Compound; Symmetry; System; Method; WF [eV]
(111) lutetium nickelate perovskite surface; P21/c, monoclinic; top layer 3 O, then O; r2SCAN; 5.92
Dy2MgGe2; P4/mbm; (100) surface, ending in Ge over Dy; r2SCAN; 3.89
(10-11) La8IrSe4S3 surface; R-3m, rhombohedral; top layer 2 S (out of Se2S2), then 4 La; r2SCAN+rVV10; 3.89
(101) Ti2NbC2 surface; C2/c, monoclinic; top layer Ti2NbC2, then Ti2NbC2; r2SCAN; 3.30